First-principles data

We ran DFT (r2SCAN) on Hf2TiAuC (P4/mmm) and found that its nearest neighbours (Ti–C) is 2.10 Å, its nearest neighbours (Hf–C) is 2.22 Å and its nearest neighbours (Hf–Au) is 3.05 Å.